Simulation summary

| Crystal | Symmetry | System | Theory | Remark | Result |
|---|---|---|---|---|---|
| NbN (niobium mononitride) | P$\bar{6}$2m | neutral point defect V$_\text{Nb}$ (3-fold site), calculated in a cell of 36 atoms | r2SCAN | - | average DOS within approximately ±0.4 eV of the Fermi level 0.220 states/eV per atom |
| BaAg$_{2}$GaSn | P4/nmm | point defect Mg$_\text{Sn}$, doped with 25% magnesium | r2SCAN | doubtful | average DOS within approximately ±0.4 eV of the Fermi level 0.453 states/eV per atom |
| Ti$_{3}$Mn$_{3}$Cr$_{2}$ | R$\bar{3}$m | - | optB88-vdW | - | average DOS within approximately ±0.4 eV of the Fermi level 0.972 states/eV per atom |
| YPt$_{2}$Ni$_{3}$ | P6/mmm | point defect Dy$_\text{Y}$, 1/6 substitution | HSE06 | doubtful: the cells may be in different spin or electronic states, so their differences needn't come from the stated change | average DOS within approximately ±0.4 eV of the Fermi level 0.415 states/eV per atom; spin polarization P close to the Fermi level -42.22 %; total spin magnetic moment of the cell 20.38 μB |
| Sc$_{4}$RhPdGa$_{2}$ | R$\bar{3}$m | point defect W$_\text{Sc}$ (next to 4 Ga, 3 Pd and 1 Rh), 1/16 substitution | LDA | - | average DOS within approximately ±0.4 eV of the Fermi level 0.656 states/eV per atom |
| Nb$_{4}$MoSi$_{3}$ | C2/c | neutral point defect Nb$_\text{Mo}$, calculated in a cell of 32 atoms | PBEsol | - | average DOS within approximately ±0.4 eV of the Fermi level 0.574 states/eV per atom |
| TiNbGa$_{6}$ | P4/mmm | - | HSE12s | - | average DOS within approximately ±0.4 eV of the Fermi level 0.200 states/eV per atom |
| La2IrPd | Fm-3m | - | vdW-DF-cx | - | average DOS within approximately ±0.4 eV of the Fermi level 0.615 states/eV per atom |
| TiIrGe | P$\bar{6}$2m | - | vdW-DF-cx | - | average DOS within approximately ±0.4 eV of the Fermi level 0.711 states/eV per atom |
| Mg$_{4}$Pd$_{3}$ | R$\bar{3}$ | neutral point defect V$_\text{Mg}$ (next to 7 Mg and 7 Pd), calculated in a cell of 28 atoms | HSE06 | doubtful: a label or description may not fit the structure that was computed | average DOS within approximately ±0.4 eV of the Fermi level 0.335 states/eV per atom |
| Cu4CrSe4 | I-42m | neutral Cr vacancy, 36-atom cell | PBEsol | - | average DOS within approximately ±0.4 eV of the Fermi level 0.496 states/eV per atom; spin polarization P close to the Fermi level 48.24 %; total spin magnetic moment of the cell 3.867 μB; maximum site-projected spin moment 1.904 μB |
| HfPd$_{3}$Ga$_{2}$ | P$\bar{3}$m1 | point defect Li$_\text{Pd}$ (next to 7 Ga, 1 Hf and 6 Pd), 1/18 substitution | HSE06 | - | average DOS within approximately ±0.4 eV of the Fermi level 0.346 states/eV per atom |